First-principles data

Task: estimate the rev-vdW-DF2 result for AlSiS (space group R-3m, no. 166) (at 4 GPa) (remark: without LO-TO splitting).
Answer: top optical phonon 533 cm⁻¹

Q: What does PBEsol give for HgZn3SeTe3 (space group R3m, no. 160) (remark: without LO-TO splitting)?
A: The top optical phonon is 216 cm⁻¹.

Q: What does PBEsol give for Pt2RhAuZn2 (space group I4/mmm, no. 139)?
A: The volume is 14.4 Å³ per atom.

Q: What does r2SCAN give for AlN (space group R3m) (+1.6% uniaxial strain along [0001], other dimensions held)?
A: The energy relative to the unstrained cell is 3.526 meV/atom and the uniaxial stress, positive in tension is 7.014 GPa.

Q: What does r2SCAN give for NaSeO4 (space group P-1, no. 2)?
A: The static permittivity is 5.7.

Task: estimate the GW (G0W0@LDA) result for NaCdCl3 (space group Pm-3m, no. 221).
Answer: computed band gap 3.94 eV

Q: What does PBEsol give for Nb2ZnC (space group P63/mmc) (+2% biaxial strain in the (10-10) plane) (remark: without LO-TO splitting)?
A: The top optical phonon is 677 cm⁻¹.

Task: estimate the HSE06 result for Zr6C2O (space group P-31m, no. 162).
Answer: computed band gap 0.00 eV